With ωB97X-D3(BJ), we obtain for gaseous SO2F⁺ (singlet, cation of: fluorodioxosulfur) a zero-point energy of 0.329 eV.
Calculations on the reaction PtBr(CO)(g) + e⁻ → PtBr(g) + CO⁺(g) + 2e⁻ with CCSD(T)//ωB97X-D3(BJ) (remark: not checked against measurements) yield a thermochemical threshold energy at 0 K of 16.50 eV.
With r²SCAN with HSE06 band edges, we obtain for Si on the Al site in ordered In0.125Al0.875N (Cm) (an ordered alloy, on the 4b site with 4 N neighbours at a mean 1.89 Å) (remark: this method missed its lab check) a highest stable charge of 1 e and a lowest stable charge of 0.00 e.
With DFT-r2SCAN, we obtain for an added Sr atom in a-SiCN:H (H content 39 at.%) (Fermi level at mid-gap) (remark: not checked against measurements; the glass is a bond-switching model; no lower charge was tried) a most stable charge state of 0.00 e.
Calculations on the O atom (of those within 4 Å) whose 1s level changes most at interstitial H (charge -1) in In-Zn-O in the amorphous phase (In:Zn at. ratio 1:3) with LAK on r²SCAN geometries (remark: such values missed their lab check; a learned potential made the glass; some sites include a lasting rearrangement of the glass; most sites probably have a lower form) yield a size of the quadrupole coupling C_Q of ¹⁷O (mean over 16 sites) of 2.41 MHz, a size of the quadrupole coupling C_Q of ¹⁷O (lowest of 16 sites) of 0.50 MHz, a size of the quadrupole coupling C_Q of ¹⁷O (highest of 16 sites) of 4.56 MHz, a scatter (1σ) of the size of the quadrupole coupling C_Q of ¹⁷O (over 16 sites) of 1.15 MHz, a size of the quadrupole coupling C_Q of ¹⁷O (mean over the 5 sites where it's bonded to 2 In and 2 Zn) of 1.87 MHz and a size of the quadrupole coupling C_Q of ¹⁷O (mean over the 8 sites where it's bonded to 1 In and 3 Zn) of 2.33 MHz.
Calculations on F on C's site next to P on Si's site in 4H-SiC (P63mc) (4H polytype, charge 0, on the Si site with 4 C at 1.89 to 1.90 Å and the C site with 4 Si at 1.89 Å) with DFT-r2SCAN yield a Bader charge of Si (one atom 4.1 Å from the defect's centre) of 2.75 e, a Bader charge of Si (one atom 4.2 Å from the defect's centre) of 2.74 e and a Bader charge of C (one atom 5.1 Å from the defect's centre) of -2.73 e.
With DFT-r2SCAN, we obtain for an O atom (bonded to 2 Ga and 1 Zn; 3.47 Å from the defect) at an O vacancy holding one H (charge -1; as H on metal; the missing O was bonded to 3 Ga; nearest metals Ga at 1.8 Å, Ga at 2.2 Å, Ga at 2.4 Å, Ga at 2.8 Å and Zn at 3.2 Å) in amorphous phase of In-Ga-Zn-O with 1:4:1 cation stoichiometry (remark: not checked against measurements; a learned potential made the glass; it may ionize in a larger cell; metals trap two of the electrons, and in HSE06 such forms are almost never as stable as charge +1; without the cell's charged background, about 0.2 eV higher per unit of positive charge; with the core hole its sign may differ) an initial-state O 1s binding-energy shift (relative to its element's mean in the defect-free film) of -0.42 eV and an initial-state O 1s binding-energy shift (relative to the same atom without the defect) of -0.05 eV.
With ωB97X-D3(BJ), we obtain for the transition state for the gas-phase addition reaction MoO2Cl2 + HCHO → Mo(HCOO)(OH)Cl2 (singlet path, step 1 of 2) a H-C distance (bond that the reaction breaks) of 1.10 Å, a H-C Mayer bond order (bond that the reaction breaks) of 0.93, a H-O distance (bond that the reaction forms) of 2.25 Å, a H-O Mayer bond order (bond that the reaction forms) of 0.00, a C-O distance (bond that the reaction forms) of 3.15 Å and a C-O Mayer bond order (bond that the reaction forms) of 0.00.
With HSE06-D3(BJ)//r²SCAN+rVV10, we obtain for the reaction MoCp2H2 → MoH(C5H5)2* + H* (MoCp2H2 = bis(cyclopentadienyl)dihydridomolybdenum) on hydroxylated monoclinic ZrO2(-111), with 4.5 bridging OH per nm² (1.33 nm² cell) (remark: not checked against measurements) a reaction energy (from the separated reactants to the adsorbed products, with the surface annealed) of -0.26 eV.
With r²SCAN+rVV10, we obtain for a surface Ir atom (bonded to 9 Ir, and to Al of the adsorbate; 1.2 Å below the adsorbate-free surface's top heavy atom) beside reacted AlMeCl2 (split into AlCl2 (on Ir and O) and CH3 (on O)) on Ir(111), with a quarter layer of O in fcc hollows (2×2) (coverage 0.98 per nm²) (remark: other products may be lower) a shortest bond length Ir-Ir of 2.64 Å, a longest bond length Ir-Ir of 2.78 Å and a bond length Ir-Al (to the adsorbate) of 2.46 Å.
Calculations on Al(CH2CHCH2)(N(CH3)2) on the Al/Rh-terminated RhAl(110) surface with rev-vdW-DF2 yield a net Bader charge on the adsorbate of 0.50 e, a work function change on adsorption (one adsorbate per 1.01 nm²) of -1.14 eV and a highest harmonic wavenumber of the adsorbate of 3081 cm-1.
Calculations on the gas-phase reaction [Ti(iPr)4]2 → 2 Ti(iPr)4 with ωB97M(2)//PBE0-D3(BJ) (remark: not checked against measurements; the dimer is a loose pair) yield a dissociation enthalpy at 298 K of 21.4 kJ/mol.
Calculations on Pt2In3 (P-3m1) (r2SCAN structure) with r²SCAN+SOC + Boltzmann transport with a constant mean free path (remark: the same calculation in r2SCAN missed its lab check) yield an ordinary weak-field Hall coefficient at 295 K (negative if electron-like) (field along a) of 5.17 ×10⁻¹⁰ m³/C, an ordinary weak-field Hall coefficient at 295 K (negative if electron-like) (field along c) of 5.51 ×10⁻¹⁰ m³/C and an ordinary weak-field Hall coefficient at 295 K (negative if electron-like) (averaged over directions) of 5.29 ×10⁻¹⁰ m³/C.
With r²SCAN+rVV10, we obtain for the reaction Li* + F* + HNMe2(g) → Li(NMe2)* + HF(g) at a top Li atom (originally bonded to 5 F) on (100) facet of LiF (1.18 nm² cell) (remark: not checked against measurements) a reaction energy of the ligand's uptake of 2.99 eV.
With LC-ωPBE-D3(BJ)/SMD//B3LYP-D4 with no outer waters, we obtain for the reaction [Ti(OH)4(H2O)2] + H4SiO4 ⇌ [Ti(H3SiO4)(OH)3(H2O)2] + H2O in aqueous solution (ligand, in any protonation state: silicate) (remark: not checked against measurements, and ωB97M-V/SMD's mean absolute error on binding constants is 8.1 log units) a log10 of the equilibrium constant at 25 °C of 4.0.
Calculations on the formation of SiH3(OH) and GeBr(OH)3 from HBr and Ge(OH)3(OSiH3) in aqueous solution (undissociated molecules at 1 mol/L in pure water, no explicit solvent) with DLPNO-CCSD(T)/CBS//B3LYP-D4 plus ωB97M-V/SMD solvation (remark: checked against only a few measurements) yield a Gibbs energy of reaction at 25 °C of -28.2 kJ/mol.